Computed values

When a (11-20)-oriented surface of CoCuSb₂Ti₂ (R3m) (8.4 Å film) is calculated with revPBE, the D(E) averaged from about 0.2 eV below to about 0.2 eV above E_F is 0.671 states/eV per atom.
We ran r2SCAN+D3(BJ) on a (001) film of TaSi2 (about 8 Å thick, with Al for the outermost Si) and found that its D(E) averaged from about 0.2 eV below to about 0.2 eV above E_F is 0.232 states/eV per atom.
When Ca2N (R-3m) is calculated with PBEsol, the D(E) averaged from about 0.2 eV below to about 0.2 eV above E_F is 0.302 states/eV per atom and the mean Fermi velocity ⟨v_F⟩ is 4.560 10⁵ m/s.
We ran PBE on a (001)-oriented surface of Mg₃Ru₂ (P4₁32) (3.5 Å film) and found that its D(E) averaged from about 0.2 eV below to about 0.2 eV above E_F is 1.019 states/eV per atom.
We ran PBE on a (11-20)-oriented surface of ordered Ta₀.₅Nb₀.₅N (P-6m2) (4.4 Å film) and found that its D(E) averaged from about 0.2 eV below to about 0.2 eV above E_F is 0.894 states/eV per atom.
When a sheet of AlVSe4 (P2/m) (2 layers) is calculated with LDA (VWN) (remark: doubtful), the D(E) averaged from about 0.2 eV below to about 0.2 eV above E_F is 0.392 states/eV per atom.
We ran LDA on the (110) surface of SnSi2 (I41/amd) (8.7 Å film) and found that its D(E) averaged from about 0.2 eV below to about 0.2 eV above E_F is 0.509 states/eV per atom.
When a (010)-oriented surface of NiPdSi₂ (Pmn2₁) (16.1 Å film) is calculated with PBE, the D(E) averaged from about 0.2 eV below to about 0.2 eV above E_F is 0.403 states/eV per atom.
When a nanosheet of C₆GePbSi₆Sn₂ (Pm) (2 layers) is calculated with rVV10, the D(E) averaged from about 0.2 eV below to about 0.2 eV above E_F is 0.174 states/eV per atom.
When a slab cut parallel to the (001) plane of Si (about 10 Å thick, with Pb for the outermost Si) is calculated with optB88-vdW (remark: doubtful), the D(E) averaged from about 0.2 eV below to about 0.2 eV above E_F is 0.336 states/eV per atom.
When Au₂LaSi₂ (I4/mmm) is calculated with PBE, the D(E) averaged from about 0.2 eV below to about 0.2 eV above E_F is 0.283 states/eV per atom.
When a nanosheet of FeS₂Te₂V (Cm) (1 layer) is calculated with PBE+D3(BJ), the D(E) averaged from about 0.2 eV below to about 0.2 eV above E_F is 0.459 states/eV per atom, the spin polarization P close to the Fermi level is -8.93 % and the maximum spin magnetic moment on a single atom is 0.989 Bohr magnetons.
When the (10-10) surface of RhCo (P63/mmc) (6.8 Å film) is calculated with PBEsol, the D(E) averaged from about 0.2 eV below to about 0.2 eV above E_F is 1.449 states/eV per atom, the spin polarization P close to the Fermi level is -16.47 % and the maximum spin magnetic moment on a single atom is 1.834 Bohr magnetons.
When a (010)-oriented surface of Ge₂Pt (Pnnm) (15.5 Å film) is calculated with LDA, the D(E) averaged from about 0.2 eV below to about 0.2 eV above E_F is 0.457 states/eV per atom.
We ran PBE on C₃Nb₂Ta (P-3m1) and found that its D(E) averaged from about 0.2 eV below to about 0.2 eV above E_F is 0.314 states/eV per atom.
When a (010)-oriented surface of GeMoSi (Fdd2) (4.4 Å film) is calculated with LDA, the D(E) averaged from about 0.2 eV below to about 0.2 eV above E_F is 0.824 states/eV per atom.
When a (10-10)-oriented surface of hcp Ag (14.9 Å film) is calculated with LDA (remark: doubtful), the D(E) averaged from about 0.2 eV below to about 0.2 eV above E_F is 0.264 states/eV per atom.
We ran PBE+D3(BJ) on a nanosheet of Te₂Zr (P-3m1) (4 layers) and found that its D(E) averaged from about 0.2 eV below to about 0.2 eV above E_F is 0.333 states/eV per atom.
We ran LDA on the (001) surface of PdNi (C2/m) (8.6 Å film) and found that its D(E) averaged from about 0.2 eV below to about 0.2 eV above E_F is 1.594 states/eV per atom, its spin polarization P close to the Fermi level is -76.25 % and its maximum spin magnetic moment on a single atom is 0.807 Bohr magnetons.
When the (0001) surface of α-Ti (P63/mmc) (20.4 Å film) is calculated with LDA, the D(E) averaged from about 0.2 eV below to about 0.2 eV above E_F is 1.299 states/eV per atom.
We ran PBE on the (100) surface of Ti2SiGe3 (C2) (8.6 Å film) and found that its D(E) averaged from about 0.2 eV below to about 0.2 eV above E_F is 0.513 states/eV per atom.
We ran LDA on a nanosheet of Bi2Te3-type In₂Te₃ (R-3m) (3 layers) and found that its D(E) averaged from about 0.2 eV below to about 0.2 eV above E_F is 0.353 states/eV per atom.
We ran PBE+D3(BJ) on a nanosheet of AsBrPt (P3m1) (4 layers) (remark: doubtful) and found that its D(E) averaged from about 0.2 eV below to about 0.2 eV above E_F is 0.177 states/eV per atom.
We ran LDA on AuCu2 (P-3m1) and found that its D(E) averaged from about 0.2 eV below to about 0.2 eV above E_F is 0.291 states/eV per atom and its mean Fermi velocity ⟨v_F⟩ is 10.59 10⁵ m/s.
When a (0001)-oriented surface of α-Hf (17.7 Å film) is calculated with WC, the D(E) averaged from about 0.2 eV below to about 0.2 eV above E_F is 1.062 states/eV per atom.
When CoLuSeTe (P3m1) is calculated with LDA, the D(E) averaged from about 0.2 eV below to about 0.2 eV above E_F is 0.713 states/eV per atom and the mean Fermi velocity ⟨v_F⟩ is 3.331 10⁵ m/s.
We ran PBEsol on the (001) surface of MoRuNi (C2/m) (12.0 Å film) and found that its D(E) averaged from about 0.2 eV below to about 0.2 eV above E_F is 1.087 states/eV per atom.
We ran PBE on a nanosheet of MoReS₄ (Pmma) (2 layers) and found that its D(E) averaged from about 0.2 eV below to about 0.2 eV above E_F is 0.471 states/eV per atom.
We ran PBEsol on a (001)-oriented surface of B₁₂Gd (Fm-3m) (7.5 Å film) and found that its D(E) averaged from about 0.2 eV below to about 0.2 eV above E_F is 0.357 states/eV per atom, its spin polarization P close to the Fermi level is -9.92 % and its maximum spin magnetic moment on a single atom is 6.724 Bohr magnetons.
We ran PBE on ordered W₀.₂₅Mo₀.₇₅ (P4/mmm) and found that its D(E) averaged from about 0.2 eV below to about 0.2 eV above E_F is 0.520 states/eV per atom and its mean Fermi velocity ⟨v_F⟩ is 4.705 10⁵ m/s.
When a (010)-oriented surface of Al₄TaTi (Amm2) (3.9 Å film) is calculated with PBEsol, the D(E) averaged from about 0.2 eV below to about 0.2 eV above E_F is 0.690 states/eV per atom.
We ran PBE on a (110) film of Fe3Al (about 8 Å thick, with Li for the outermost Fe) and found that its D(E) averaged from about 0.2 eV below to about 0.2 eV above E_F is 0.711 states/eV per atom, its spin polarization P close to the Fermi level is -24.29 % and its maximum spin magnetic moment on a single atom is 2.190 Bohr magnetons.